Formula, Case, Theory, Remark, Result
amorphous SiO2 with 4.1 OH per nm², "reaction [C2H3O2]* + MoO2Cl2 → Cl* + [C2H3O2]MoO2Cl at a full inhibitor layer of acetic acid (bound by AcOH + OH* → C2H3O2* + H2O; 3.4 per nm²), 1.45 nm² cell, gas at 10 Pa", transition-state theory on r2SCAN+rVV10, not checked against measurements; a higher saddle may lie on the way; an unconfirmed saddle; one patch of a glass that a learned potential made; the slab has a lower form; with estimated vibrations, log10 of the frequency factor for reaction of the adsorbed molecule in s⁻¹ at 400 °C 13.2; log10 of the rate constant from the adsorbed state in s⁻¹ at 400 °C 1.4
clean Ru(0001), "reaction HfCp(NMe2)3 → Hf(C5H5)(NMe2)2* + NMe2* (HfCp(NMe2)3 = (cyclopentadienyl)tris(dimethylamido)hafnium), 1.01 nm² supercell, gas pressure 10 Pa", transition-state theory on r2SCAN+rVV10, this method missed its lab check on sticking probabilities; crowded by its periodic images; with estimated vibrations, log10 of the frequency factor for reaction of the adsorbed molecule in s⁻¹ at 250 °C 13.1; log10 of the rate constant from the adsorbed state in s⁻¹ at 250 °C 4.2